First-principles data

ωB97M-V//r2SCAN+rVV10 gives (cyclopentadienyl)trimethoxohafnium adsorbed on a full inhibitor layer of bis(dimethylamino)dimethylsilane (bound by SiMe2(NMe2)2 + H* → SiC4H12N* + C2H7N; 2.1 per nm²) on a-SiO2 (4.1 OH/nm²) (1.45 nm² surface unit cell) (remark: not checked against measurements; one patch of a glass that a learned potential made; the slab has a lower form) a molecular adsorption energy (negative if bound) of -0.92 eV.